Simulation summary

Compound; Case; Functional; Remark; Shortest interfacial Cl-Ir bond, adsorbate Cl to substrate Ir [Å]; Largest adsorption-induced change in Si-Cl bond length [Å]
SiCl4 on a (2×2)-O overlayer at fcc hollows on Ir(111), θ_O = 1/4 ML; undissociated, 0.98 molecules/nm²; r2SCAN+rVV10; at best metastable, as a reacted form is lower in r2SCAN+rVV10; 2.70; 0.045